monoclinic hafnia, Zr-vacancy pair (Zr_Hf–V_O), charge +1, spin 1/2, on the O site with 3 Hf at a mean 2.08 Å, about C1 symmetry, nucleus: Hf with 7 O at 2.05 to 2.25 Å, 3.4 Å from the atom with the most spin / PBEsol on HSE06 geometries / spin density integrated over the atom's Voronoi cell: 0.005 electrons
3C-silicon carbide, Al-vacancy pair (Al_Si–V_C), 3C polytype, charge 0, spin 1/2, about Cs symmetry, nucleus: Si with 3 C at 1.87 to 1.90 Å, with the most spin / HSE06 / spin density integrated over the atom's Voronoi cell: 0.369 electrons / integrated s spin density inside the atomic PAW sphere: 0.040 electrons / p-orbital spin population in the atom's PAW sphere: 0.138 electrons / d-orbital spin population in the atom's PAW sphere: 0.003 electrons
hafnium silicate (HfSiO4) in I41/amd, Ti-Y pair (Ti_Hf–Y_Hf), charge 0, spin 1/2, about C1 symmetry, nucleus: Si with 4 O at 1.61 to 1.67 Å, 3.22 Å from the atom with the most spin / DD-PBE0 on HSE06 geometries / spin density integrated over the atom's Voronoi cell: -0.003 electrons
ordered Hf0.5Zr0.5O2 in Pc, Mn on the Hf site (Mn_Hf), polar orthorhombic phase, Hf and Zr in alternate (001) planes, charge -2, spin 5/2, about C1 symmetry, nucleus: Zr with 7 O at 2.06 to 2.26 Å, 3.43 Å from the atom with the most spin / r2SCAN on HSE06 geometries / spin density integrated over the atom's Voronoi cell: 0.003 electrons